DFT results

Task: estimate the r2SCAN result for Sn3Si2Ge (space group Imm2) (-1% biaxial strain in the (001) plane).
Answer: strain energy 1.897 meV per atom and average of the two in-plane principal stresses (tension taken as positive) -1.118 GPa